PBEsol run on Ca4AlGa3Si4H4 (P3m1) finished: lowest zone-center optical phonon frequency (negative if imaginary) = 90.53 cm-1
r²SCAN+rVV10 run on PtNi3GeSi3 (Pm) finished: electronic DOS in a window of about ±0.2 eV centered on the Fermi energy = 0.297 states/eV per atom